Calculated properties

At the r²SCAN level, CrNi5As (space group P4/mmm) shows a magnetisation of 0.43 T and a spin polarisation at Fermi level of 86 %.
At the r²SCAN level, the rubidium copper indium fluoride Rb3Cu2InF9 (space group C2/m, No. 12) shows a magnetisation of 0.051 T and a spin polarisation at Fermi level of -100 %.